Simulation summary

r²SCAN gives Ga5N3Sb2 (R3m, no. 160) a lowest optical phonon at the zone centre (negative if imaginary) of -29.01 cm⁻¹.